Simulation summary

- Si19C4 (P-43n): DFT (r2SCAN) volume per atom 18.6 Å³ per atom
- TlCdSbS3 (Pmn21): hybrid DFT (HSE06) calculated lowest direct bandgap 2.40 eV
- Hf3Ta7C6 (hafnium tantalum carbide) (R-3m, rhombohedral): DFT (r2SCAN) incompressibility 252 GPa
- PdSnSe (palladium tin selenide) (Pca2_1, orthorhombic): vdW-DF3-opt2 magnetization M 0.00 Bohr magnetons per atom
- YRe2AlC (yttrium rhenium aluminum carbide) (Cmcm, orthorhombic), (110)-oriented surface: DFT (r2SCAN) work function φ 3.53 eV
- ordered Ga0.75Al0.25N (I-42m, tetragonal): hybrid DFT (HSE06) phonon thermal conductivity in the direction of highest conductivity at 300 K from HSE06 Boltzmann transport calculations 123.08 W/m-K
- Pd2SeI2 (P4_12_12, tetragonal): DFT (r2SCAN) incompressibility 28 GPa
- CdAl30SiSb32 (P-42m, tetragonal): r2SCAN+rVV10 G-modulus 27 GPa, E-modulus 69 GPa
- NdWN3 (Pna21): hybrid DFT (HSE06) (remark: 4f levels left out) calculated lowest direct bandgap 1.79 eV
- RaNiO(O2) (Cmc2_1, orthorhombic): r2SCAN+U volume per atom 16.9 Å³ per atom
- YScSe3 (Pnma): DFT (r2SCAN) volume per atom 24.3 Å³ per atom
- Sc4CN3 (Pm-3m, cubic): r2SCAN, from the Fermi surface direction-averaged plasma frequency 4.07 eV